With SevenNet-l3i5 (machine-learned potential), we obtain for the (11-20) facet of lanthanum palladium silver germanide La2PdAgGe2 in #187 (thickness t = 4.4 Å) a γ_surf of 1.03 J/m². Calculations on the (11-20) facet of IrRhCoCu intermetallic in #156 (thickness t = 6.6 Å) with HSE06 yield a D(E) averaged from about 0.2 eV below to about 0.2 eV above E_F of 0.254 states/eV per atom, a degree of spin polarisation around E_F of -2.21 % and a highest spin moment of any atom of 2.344 μ_B. Calculations on the (001) facet of scandium titanium manganese silicide Sc2TiMnSi2 in #115 (thickness t = 14.1 Å) with LDA yield a magnetization M of 0.25 μB/atom. With SevenNet-0 (machine-learned potential), we obtain for Ba2Sr2P2O in #139 a Hill shear modulus of 21.74 GPa, a Hill-averaged Young's modulus of 56.14 GPa, a second-order elastic constant C11 of 86.34 GPa, a second-order elastic constant C12 of 28.27 GPa, a second-order elastic constant C13 of 23.92 GPa and a second-order elastic constant C33 of 79.46 GPa.